Calculated properties

Q: What does r2SCAN-D4//ωB97X-D3(BJ) give for the gas-phase dissociative ionization e⁻ + ZrPh(OMe)3 → Zr(OMe)3⁺ + Ph + 2 e⁻ (remark: not checked against measurements)?
A: The thermodynamic threshold (T = 0 K) is 9.11 eV.

Task: estimate the r2SCAN+rVV10 result for a free-standing (011) film of 8 cation layers cut from monoclinic (P21/c) Hf0.5Zr0.5O2 (Hf and Zr in alternate planes, with 3 NH3 taken up on each face per 38 Å² cell) (remark: not checked against measurements; sensitive to the arrangement of H).
Answer: deviation of the cation interplanar spacing d_1,2 from its bulk value (planes indexed from the higher-vacuum-level surface) -3.0 %, deviation of the cation interplanar spacing d_2,3 from its bulk value (planes indexed from the higher-vacuum-level surface) 1.1 %, deviation of the cation interplanar spacing d_3,4 from its bulk value (planes indexed from the higher-vacuum-level surface) -0.2 %, deviation of the cation interplanar spacing d_4,5 from its bulk value (planes indexed from the higher-vacuum-level surface) 0.5 %, deviation of the cation interplanar spacing d_5,6 from its bulk value (planes indexed from the higher-vacuum-level surface) 0.1 % and deviation of the cation interplanar spacing d_6,7 from its bulk value (planes indexed from the higher-vacuum-level surface) 0.5 %

Q: What does r²SCAN give for the (110) twin boundary in monoclinic HfO2 with Zr substituted on a Hf site (most stable site, charge 0, one solute atom per 1.15 nm²)?
A: The shortest Zr-O distance from the solute is 2.02 Å, the Zr solute charge from Bader analysis is 2.67 e and the atomic volume of the Zr solute (Voronoi) is 9.8 Å³.

Q: What does HSE06 give for a Ni-on-Sn substitution in tetragonal rutile stannic oxide (spin-polarized, total moment 1 μB at charge state +1 and 0 μB at charge state 0) (remark: from an extrapolated curve; such values missed their lab check)?
A: The Franck–Condon shift dFC in charge state +1, from the geometry of charge state 0 is 0.90 eV and the HR factor, q = +1, starting at the q = 0 geometry is 27.

Task: estimate the r²SCAN result for the complex formed by a vacant S site and a C-on-S substitution in 2H-tungsten disulphide (P63/mmc) (2H polytype, at the measured lattice, charge -1, Cs but nearly C3v symmetry, local vibrational mode: the 3rd highest of 3).
Answer: change in harmonic wavenumber when the defect's carbon-12 atom is replaced by carbon-13 -18.7 cm-1

Task: estimate the PBEsol on r2SCAN+rVV10 geometries result for the 8-formula-unit perovskite CaTiO3 cell containing 1 Bi and 1 Na in place of Ca atoms (Pm-symmetry configuration, lowest in energy of those found, stress σ = 0, pseudocubic directions with c ≥ b ≥ a) (remark: this method missed its lab check).
Answer: high-frequency dielectric constant along a 6.51, clamped-ion permittivity along the b axis 6.46 and cc component of the high-frequency dielectric tensor ε∞ 6.37

Task: estimate the rev-vdW-DF2 result for the band of the antisymmetric C-H stretch of CH3 bonded to Si (6 modes per cell) at the reacting site before the step O-SiMe3* + GaMe3 → O-GaMe2* + SiMe4 (earlier: SiMe3(NMe2) binds at O-H and loses NMe2 as HNMe2) on α-cristobalite SiO2(101) surface with 4.9 single silanol groups per nm² (simulation cell of 1.6 nm²).
Answer: mean bond distance of the stretching bonds 1.103 Å

Q: What does ωB97M-V/SMD//B3LYP-D4 give for the aqueous cleavage of the Si-Si bond of SiH2(OH)-SiH3 (a cluster model of silicon) by water (helped by NH3) (3 further explicit waters, etchant at 1 mol/L, associative path) (remark: this method missed its lab check)?
A: The gas-phase electronic contribution to the activation free energy at 25 °C is 54.4 kJ mol⁻¹, the solvation contribution to the Gibbs free energy of activation (implicit solvent, 25 °C) is -62.1 kJ mol⁻¹, the vibrational zero-point term in the activation Gibbs energy at T = 25 °C is 11.0 kJ mol⁻¹, the thermal enthalpy component of the free energy barrier at 25 °C is -1.9 kJ mol⁻¹ and the -TΔS term in the Gibbs free energy barrier at 25 °C is 52.0 kJ mol⁻¹.

Q: What does DD-r2SCAN give for the complex formed by P at a substitutional site and P at a substitutional site in diamond-cubic germanium (Fd-3m) (spin-polarized, total moment 1 μB at charge state +1 and 0 μB at charge state 0) (remark: the pair isn't bound at some charges; from an extrapolated curve; such barriers missed their lab check, and real ones can be far lower)?
A: The classical electron capture barrier at charge +1 from the configuration coordinate diagram is 0.10 eV.

Task: estimate the HSE06 on r2SCAN+rVV10 geometries result for P42/nmc-phase Hf0.5Zr0.5O2 (tetragonal) (epitaxially strained to the (101) plane of the polar phase at -2% biaxial strain, in its own lowest-energy orientation, single Hf16Zr16O64 SQS) (remark: not checked against measurements).
Answer: calculated bandgap energy 5.97 eV

Q: What does r²SCAN give for Be on N's site in WN (Pm-3m)?
A: The Be Bader charge is 1.74 e, the local magnetic moment on Be is 0 μ_B, the defect relaxation volume is 2.3 Å³ and the d_min(Be-N) is 1.81 Å.

Task: estimate the r2SCAN-D4/SMD//B3LYP-D4 result for the conversion of HF and SiF3(CF3) to CHF3 and SiF4 in an aqueous medium (1 M in pure H2O, no dissociation, no explicit solvent waters) (remark: checked against only a few measurements; the continuum hydrates HF too weakly).
Answer: ΔG of reaction (25 °C) -184.0 kJ mol⁻¹

Task: estimate the PBEsol on r2SCAN geometries result for an extra Ir atom in ordinary-density amorphous SiO2 built by bond switching (energetically preferred site of each cell, arithmetic mean over cells) (remark: not checked against measurements; the glass is a bond-switching model).
Answer: (+2/+1) defect level above the top of the valence band 0.80 eV, (+1/0) defect level above the top of the valence band 2.14 eV and (0/-1) defect level above the top of the valence band 3.47 eV

Q: What does HISS give for Mg on Ga's site with added H near the interface of Si3N4 on the polar faces of GaN (5.9 Å into the GaN from interface 1, the Ga face, (0001), of GaN against Si3N4) (remark: one site in one model; shallow levels aren't counted)?
A: The sole stable charge state within the GaN band gap is 0.00 e.

Task: estimate the HSE06 ΔSCF on r2SCAN geometries result for a Ga atom (neighbours O at 1.84, 1.85, 1.85 and 1.88 Å; nearest metal In at 3.06 Å) in a-In–Ga–Zn–O with cation ratio In:Ga:Zn = 4:1:1 (melt-quench model no. 7, without defects) (remark: not checked against measurements; a learned potential made the glass).
Answer: Ga 2p chemical shift in binding energy, referenced to the average of all Ga sites in the defect-free film 0.15 eV

Task: estimate the DD-RSH-CAM result for the H interstitial in Al4 As1 Sb3 (P-43m) (alloy with an ordered atomic arrangement) (remark: a lower state may be missing; this method missed its lab check).
Answer: highest stable charge q 1 e and q_min (lowest stable charge state) -1 e